HSE06 gives Al on Ti's site next to a vacancy of O in rutile TiO2 (P42/mnm) (charge +2, spin 1/2, about C1 symmetry, nucleus: Ti with 6 O at 1.86 to 2.08 Å, 4.31 Å from the atom with the most spin) an isotropic part of the ⁴⁷Ti hyperfine tensor of -1.27 MHz, a dipolar hyperfine constant T for ⁴⁷Ti (A∥ = a_iso + 2T) of -0.23 MHz, a CQ(⁴⁷Ti) of -15.1 MHz, an EFG asymmetry parameter η of 0.40, a spin-up minus spin-down electron count in the atom's Voronoi cell of 0.002 electrons and an atomic p spin population ρp (PAW sphere) of 0.001 electrons.